At the r²SCAN level, melilite-type Sm2Be2GeO7 shows a phonon cut-off frequency ν_max of 1020 cm^-1, a highest LO phonon frequency at Γ of 1014 cm^-1, an average phonon frequency of 438 cm^-1, a ΘD from the first moment of the phonon DOS of 840 K, a largest frequency gap in the phonon band structure of 65 cm^-1 and a vibrational zero-point energy of 81.5 meV atom⁻¹.